First-principles data

transition-state theory on r2SCAN+rVV10 (no better than guessing on published processes) predicts that the initial uptake of tricarbonyl(trimethylenemethane)ruthenium after the inhibitor butylamine (100 Pa; a layer with a one-molecule gap in each cell wherever it stays) on clean TiN(100) vs. amorphous Si3N4 (4.3 NH2/nm², 4.3 NH/nm²) (precursor pressure at the surface 10 Pa) (remark: this method missed its lab check on sticking probabilities; first steps on ideal surfaces, not a film's selectivity; one patch of a glass that a learned potential made; the limits are for a further step that takes 1 s or no time; the slab has a lower form; this approach missed its lab check on selectivity; uptake on Si3N4 is rough; uptake on TiN(100) is rough) has a lower bound on log10 of the TiN(100):Si3N4 uptake-rate ratio at 150 °C of -16.5, a lower bound on log10 of the TiN(100):Si3N4 uptake-rate ratio at 250 °C of -15.0, a lower bound on log10 of the TiN(100):Si3N4 uptake-rate ratio at 350 °C of -11.9, an upper estimate of the log10 relative uptake rate, TiN (100) versus Si3N4, at 150 °C of -12.4, an upper estimate of the log10 relative uptake rate, TiN (100) versus Si3N4, at 250 °C of -9.2 and an upper estimate of the log10 relative uptake rate, TiN (100) versus Si3N4, at 350 °C of -7.7.